formula, system, method, remark, "solute segregation energy, referenced to a substitutional site in bulk TiSi₂ (negative values favour segregation) [eV]"
B on the Si site at the (101) twin boundary in C54 TiSi₂, "Si-site substitution at a distance of 2.1 Å from the boundary plane, 0.80 nm² per solute atom, lattice parameters ordered a < b < c", DFT (r2SCAN), not checked against measurements, -0.17